First-principles data

Q: What does DFT-r2SCAN give for AgPdRhO4 [Imma]?
A: The lattice vibrational free energy at 50 K is 66 meV/atom, the lattice vibrational free energy at 100 K is 64 meV/atom, the lattice vibrational free energy at 200 K is 54 meV/atom, the lattice vibrational free energy at 298 K is 37 meV/atom, the lattice vibrational free energy at 600 K is -50 meV/atom and the lattice vibrational free energy at 1000 K is -221 meV/atom.

Task: estimate the DFT-r2SCAN result for Pb3ZrTi2O9 [Pmm2, #25].
Answer: lattice vibrational free energy at 50 K 55 meV/atom, lattice vibrational free energy at 100 K 51 meV/atom, lattice vibrational free energy at 200 K 37 meV/atom, lattice vibrational free energy at 298 K 14 meV/atom, lattice vibrational free energy at 600 K -94 meV/atom and lattice vibrational free energy at 1000 K -293 meV/atom

Task: estimate the DFT-r2SCAN result for Mn2C [Pnnm].
Answer: lattice vibrational free energy at 50 K 63 meV/atom, lattice vibrational free energy at 100 K 62 meV/atom, lattice vibrational free energy at 200 K 53 meV/atom, lattice vibrational free energy at 298 K 36 meV/atom, lattice vibrational free energy at 600 K -52 meV/atom and lattice vibrational free energy at 1000 K -224 meV/atom

Task: estimate the DFT-r2SCAN result for PuPO4 [P21/c, #14].
Answer: lattice vibrational free energy at 50 K 84 meV/atom, lattice vibrational free energy at 100 K 83 meV/atom, lattice vibrational free energy at 200 K 73 meV/atom, lattice vibrational free energy at 298 K 56 meV/atom, lattice vibrational free energy at 600 K -27 meV/atom and lattice vibrational free energy at 1000 K -188 meV/atom